Simulation summary

orthorhombic titanium disilicide (space group Fddd), a < b < c by RPBE (remark: not checked against measurements) -> Schottky defect formation energy per formula unit, non-interacting defects 6.97 eV, antisite defect pair formation energy in the dilute limit, without binding energy 5.11 eV, E_f(V_Ti + Ti_i) at infinite separation 6.11 eV, E_f(V_Si + Si_i) at infinite separation 4.65 eV
CoSi2(110) slab with one B atom substituted at the Si site 3.8 Å below its Co/Si-terminated surface by rev-vdW-DF2 -> height of B relative to the top atomic plane of the clean surface -4.27 angstrom, off-site relaxation distance of boron 0.57 angstrom, B–Co NN distance 2.02 angstrom, B–Si NN distance 2.38 angstrom, partial charge on B from Bader analysis -0.17 e, largest shift in a host atom's position 0.85 angstrom
pristine Ag(111), ordered monolayer of the thiol C2H6S (R-SH → RS* + ½ H2, R = ethyl), areal density 4.63 nm⁻², 1-molecule supercell by optB88-vdW on rev-vdW-DF2 geometries (remark: not checked against measurements; without the metal adatoms that real thiolates bind) -> monolayer formation energy per molecule from the uncoated substrate and the vapor (negative values favorable) -0.89 eV
AlH2(CH2CHCH2)* fragmentation step giving AlH2* + CH2CHCH2* on a RhAl(110) slab with an Al/Rh mixed termination by rev-vdW-DF2 (remark: this method puts whole depositions too far uphill) -> reaction energy at infinite separation of the adsorbed species -0.17 eV
monoclinic (P21/c) HfO2 with Al on 6.25% of the cation sites and Ta on 6.25% of the cation sites, clamped to the polar phase's (001) plane at -2% biaxial strain, in its own lowest orientation, one quasi-random Hf28Al2Ta2O64 cell by LDA (remark: not checked against measurements) -> average low-frequency dielectric constant at constant strain 17.4, static ε^S_33 in the film frame, long axis along the normal and twofold axis in the plane 14.8, ⟨ε_∞⟩ 5.03, lowest principal static dielectric constant at constant strain 14.5, intermediate principal static dielectric constant (strain-clamped) 18.5, largest principal static dielectric constant at fixed strain 19.1
rhenium–bismuth neutral-atom pair in isolation, lowest electronic state identified by scalar-relativistic r2SCAN -> gap from the lowest to the next electron configuration found with the atoms 2.2 Å apart 0.20 eV, gap from the lowest to the next electron configuration found with the atoms 2.4 Å apart 0.01 eV
gas-phase dissociative ionization e⁻ + GaH3(PMe3) → GaH2(PMe3)⁺ + H + 2 e⁻ by B2GP-PLYP-D3(BJ)//ωB97X-D3(BJ) (remark: not checked against measurements) -> thermodynamic threshold energy at 0 K 8.56 eV
bare Pt(111) surface, one impact of a neutral 4 eV Xe atom, angle to normal: 45°, impact parameters: 1.71 Å and 0.47 Å (two top-layer Pt atoms), slab temperature: 0 K, time: at max. force on projectile by PBEsol on r2SCAN geometries (remark: not checked against measurements; one trajectory, not a mean) -> potential energy with respect to the substrate at rest and the projectile at infinite separation 1.02 eV
the gas-phase reaction HfCp2Cl2 + Si(OH)(NH2)3 → Hf(OSi(NH2)3)CpCl2 + CpH, second reactant: a molecular model of a silanol on nitride; surface modeled: silicon nitride by ωB97X-D3(BJ) -> Hf–O internuclear separation for the new bond in the first-listed product 1.92 angstrom, Mayer bond order of the new Hf-O bond in the first product 1.09, q_Hf (Hirshfeld, product 1) 0.64 e, H-C distance (new bond, second product) 1.11 angstrom, second-product Mayer bond order for the newly created H–C bond 0.92
monoclinic HZO (space group Pc), cobalt-on-hafnium substitution (CoHf), net magnetization 4 μB (q = +1), 5 μB (q = 0), metastable geometry for q = +1 by HSE06 (remark: the same atoms are lower as another defect; may be a broken-symmetry spin state; the host also self-traps holes; such energies were too low in their lab check) -> vertical valence-band-to-defect transition energy, initial charge +1 1.62 eV
polar orthorhombic (Pca21) HfO2 with Ta on 6.25% of the cation sites and N on 3.12% of the anion sites, fully relaxed Hf30Ta2O62N2 supercell, one special quasi-random structure by LDA -> average low-frequency dielectric constant at constant strain 21.9, static dielectric tensor component ε_11 at fixed strain, with 1 along the long axis a 19.6, constant-strain static dielectric constant, b-axis component 24.1, static dielectric tensor component ε_33 at fixed strain, with 3 along the polar axis c 22.1
surface reaction CH3N(CH)CH2_ads → CH3N(C)CH2_ads + H_ads on single-crystal Ir(111) by optB88-vdW//rev-vdW-DF2 (remark: the same calculation in rev-vdW-DF2 missed its lab check) -> forward barrier E_a,fwd, referenced to the adsorbed reactant 0.82 eV
gas-phase dissociative ionization e⁻ + GeMe2F2 → GeMeF2 + CH3⁺ + 2 e⁻ by PBE0-D3(BJ)//ωB97X-D3(BJ) (remark: not checked against measurements) -> thermodynamic threshold energy at 0 K 13.40 eV
gas-phase reaction Rh(iPr-amd)(C2H4)2 → Rh(iPr-amd)(C2H4) + C2H4, iPr-amd: N,N'-diisopropylacetamidinato by ωB97M(2)//PBE0-D3(BJ) (remark: not checked against measurements) -> bond strength as the dissociation enthalpy at T = 298 K 162.9 kJ/mol
M-phase (P21/c) ZrO2 (001) film with 2 layers of metal ions and vacuum on both sides, surface loading of 2 H2O for every 27 Å² of each face by r2SCAN+rVV10 (remark: this method missed its lab check) -> surface energy (mean of both faces, relative to the crystal and free H2O at 0 K) -0.06 J/m2, reaction energy per H2O taken up by the bare film (negative if exothermic) -1.746 eV
amorphous Al2O3 with 7.2 OH per 100 Å² of surface, reaction O-H* + Mo(NtBu)2(NMe2)2 → O-Mo(NtBu)2(NMe2)* + HNMe2 (Mo(NtBu)2(NMe2)2 = bis(tert-butylimido)bis(dimethylamido)molybdenum) at a full inhibitor layer of acetylacetone (enol) (bound by Hacac + OH* → C5H7O2* + H2O; 3.6 per nm²), less one molecule per cell,, 1.11 nm² periodic slab, gas held at 10 Pa by transition-state theory on r2SCAN+rVV10 (remark: not checked against measurements; a lower path may exist; one patch of a glass that a learned potential made; the slab has a lower form; with estimated vibrations) -> log10(k_rev/s⁻¹) at 250 °C 9.2, log10 of the reaction probability per surface collision at 250 °C -20.2
bare Ru(0001) surface, reaction Hf(NMe2)4 → C8H23HfN4* + H* (by C-H scission; Hf(NMe2)4 = tetrakis(dimethylamido)hafnium) at a full inhibitor layer of butanoic acid (bound by nPrCOOH → C4H7O2* + ½ H2; 6.3 per nm²), 1.57 nm² periodic slab, gas held at 10 Pa by transition-state theory on rev-vdW-DF2//r2SCAN+rVV10 (remark: not checked against measurements; from a constrained structure, not a true saddle; the final products' energy is unknown; the inhibitors move aside, over an unknown barrier; with estimated vibrations) -> log10 of the net rate per site in s⁻¹ at 150 °C, for this reaction in the absence of competing ones -90.5, log10 of the net rate per site in s⁻¹ at 250 °C, for this reaction in the absence of competing ones -74.5, log10 of the net rate per site in s⁻¹ at 350 °C, for this reaction in the absence of competing ones -63.6
the gas-phase dissociation MnH(CO)4⁻ → Mn(CO)4 + H⁻ by ωB97M-V//ωB97X-D3(BJ) (remark: not checked against measurements; far from the other functionals; a ground state's spin is unsure) -> ΔE of dissociation at 0 K 4.08 eV
coherent epitaxial film of Al0.25Ga0.75N on the (0001) surface of GaN, mean line of the regular N atoms inside the GaN in a stack by HSE06 ΔSCF (remark: one small model of the interface; the alloy is an ordered stand-in) -> binding energy E_b of nitrogen 1s electrons from the top of the GaN valence band, anchored to one experimental line 395.25 eV
polar orthorhombic (Pca21) ZrO2 with La on 6.25% of the cation sites and compensating vacancies on 1.56% of the O sites, (111) film at +1% biaxial strain, one quasi-random Zr30La2O63 cell, single domain, axis 1 the long one and 3 along the polarization as counted from fluorite by PBEsol (remark: not checked against measurements) -> out-of-plane d33,f of a substrate-clamped film -1.95 pm/V
disordered RuO2 layer on Ru(0001), with 3.8 OH per nm² (a model of ruthenium's native oxide), butylphosphonic acid adsorbed, 1.57 nm² supercell by RPBE//r2SCAN+rVV10 (remark: not checked against measurements; a lower, reacted state exists; its electronic state is in doubt; one patch of a glass that a learned potential made) -> energy of molecular adsorption, with negative values meaning bound -0.27 eV
a parallel bilayer of InSe sliding from AbbA BccB to AbbA CaaC stacking, under a vertical pressure of 2 GPa, sites lettered from the bottom, anions in capitals by HSE06-D3(BJ) on r2SCAN+rVV10 geometries (remark: not checked against measurements) -> Δ(V_vac,top − V_vac,bottom) 4.5 mV, out-of-plane 2D switchable polarisation (magnitude of ΔP_z/2) 0.020 pC/m
the gas-phase dissociative ionization e⁻ + CrO2(OH) → CrO(OH)⁺ + O + 2 e⁻ by B2GP-PLYP-D3(BJ)//ωB97X-D3(BJ) (remark: not checked against measurements; the double hybrid and the other functionals disagree; spin-contaminated) -> thermodynamic threshold energy at 0 K 12.32 eV
Al(CH3)Cl2* → AlCl2* + CH3* on Al-terminated Al3Ti(110) by harmonic transition-state theory on rev-vdW-DF2 (remark: this method missed its lab check on barriers) -> log10 k_fwd (s⁻¹) at 200 °C 8.6, log10 k_fwd (s⁻¹) at 300 °C 9.2, log10 k_fwd (s⁻¹) at 400 °C 9.6, log10(k_rev/s⁻¹) at 300 °C, per site at unit coverages 11.7, log10 of the reactive sticking coefficient at 300 °C 0.0
amorphous In-Ga-Zn oxide (In:Ga:Zn = 2:2:1), O atom (bonded to 3 Ga; 2.34 Å from the defect) at interstitial H (charge -1; as a hydroxyl; nearest metals Zn at 2.5 Å, Ga at 2.5 Å, In at 2.7 Å, Ga at 2.8 Å and Ga at 2.8 Å) by LAK on r2SCAN geometries (remark: such values missed their lab check; a learned potential made the glass; metals trap two of the electrons, and in HSE06 such forms are almost never as stable as charge +1) -> nuclear quadrupole coupling constant C_Q of ¹⁷O 5.53 MHz
a Si dangling bond (backed by two O and one Si) with added H near the interface of SiO2 on Si(001) (model 2), 0.9 Å into the amorphous SiO2 from interface 1 by HSE06 (remark: one site in one model; the defect moves or rebonds away from this site; a lower structure may be missing; this method missed its lab check) -> energy change on passivation, with atoms exchanged with H2 molecules and the Fermi level at the centre of the silicon band gap (negative if energy is released) -0.28 eV
(-111) surface of β-ZrF4, ligand transfer F* + BCl3 → Cl* + BFCl2, which hands Cl to a top Zr atom (originally bonded to 6 F), 1.80 nm² surface cell by transition-state theory on ωB97M-V//r2SCAN+rVV10 (remark: r2SCAN+rVV10 missed its lab check on barriers) -> log10(rate/s⁻¹) per free site, from the gas at 1 Torr and 150 °C 1.3, log10(rate/s⁻¹) per free site, from the gas at 1 Torr and 250 °C 1.3, log10(rate/s⁻¹) per free site, from the gas at 1 Torr and 350 °C 1.3, log10 of the surface reaction rate constant in s⁻¹ at 150 °C, from the adsorbed state 6.3, log10 of the surface reaction rate constant in s⁻¹ at 250 °C, from the adsorbed state 7.4, log10 of the surface reaction rate constant in s⁻¹ at 350 °C, from the adsorbed state 8.1
amorphous mixed oxide of indium, gallium and zinc in the atomic proportions 3:1:1, O atom (of a hydroxyl; neighbours Zn at 1.97 Å (which has 4 O), In at 2.20 Å (6 O); H at 0.988 Å; 0.99 Å from the defect) at interstitial H (charge +1; as a hydroxyl; nearest metals Zn at 2.4 Å, In at 2.6 Å, Ga at 2.7 Å, In at 3.1 Å and In at 3.1 Å) by r2SCAN ΔSCF (remark: a learned potential made the glass; without the cell's charged background, about 0.2 eV higher per unit of positive charge) -> XPS chemical shift ΔE_b of the O 1s level relative to its mean in the defect-free film 0.62 eV
4H-SiC:As (P63mc, 1.56% of C sites, [As] = 7.6×10²⁰ cm⁻³), neutral dopant in a periodic supercell, hexagonal site with 4 Si neighbors, undoped r2SCAN lattice parameters, 3m site symmetry, without SOC by LAK on r2SCAN geometries (remark: not checked against measurements; another form is close in energy, and other methods may prefer it) -> rms electron–defect scattering matrix element of the dopant multiplied by supercell volume Ω, for q = 1.18 Å⁻¹ at 0.00 eV from the conduction band edge 140 eV Å³
cubic dysprosium oxide, chlorine interstitial (Cl(i)), each chemical potential set to the energy per atom of the pure element by HSE06 (remark: a lower state may be missing; the guest's 4f shell is frozen; not checked against measurements) -> E_form at the VBM (q = +1) 1.77 eV
bare TiN (100) substrate, B atom (bonded to 3 F, and to N of the surface) of intact adsorbed BF3, areal coverage of 0.86 per square nanometer by RPBE ΔSCF on r2SCAN+rVV10 geometries (remark: its lab check passed, but had no case like this) -> BE(B 1s) relative to the Fermi edge with single-line experimental calibration 194.38 eV
the Ni-rich antiphase boundary on (1 1 1) with displacement vector 1/2[1 0 0] in fluorite NiSi2 by r2SCAN -> circumradius of the largest empty Delaunay sphere through the nuclei 2.33 angstrom